First-principles data

When MnFe2Si3 (Cmmm) is calculated with GGA-PBEsol, the mean atomic volume is 13 Å³/atom. We ran GGA-PBEsol on W4Pd (Fmmm) (remark: without LO-TO splitting) and found that its ω_max(Γ) is 217 1/cm. We ran DFT-LDA on ScAlCO (P6_3mc) (remark: doubtful: it includes the strain energy of another functional's geometry) and found that its ΔH_f is -1.9 eV atom⁻¹. When Ti2CoRuPt2Al2 (C222) is calculated with DFT-LDA (remark: doubtful: it includes the strain energy of another functional's geometry), the E_mix (ref. TiCoPtAl and TiRuPtAl, both I-4m2) is 32.21 meV per atom. When AgNCO (P2_1/m) (-1.5% uniaxial strain along [100]) is calculated with HSE06+D3, the lowest zone-center optical phonon frequency (negative if imaginary) is 39.28 1/cm. We ran HSE06+BSE on MgBe3O4 (P6_3mc) and found that its BSE refractive index at 589 nm is 1.772. We ran MACE-MPA-0 (machine-learned potential) on IrIn6 (P4/mmm) (at 4 GPa) and found that its mean atomic volume is 23 Å³/atom. We ran PBEsol+D3(BJ) on GeSiC2 (P-6m2) (-0.5% uniaxial strain along [11-20]) and found that its calculated VBM–CBM gap is 1.6 eV.